rhombohedral RaAsS3 (space group R-3m) was studied in r2SCAN+rVV10, where its D_calc equals 4.80 g/cc, its energy relative to the most stable decomposition products equals 45 meV per atom and its E_coh per atom equals 3.89 eV/atom.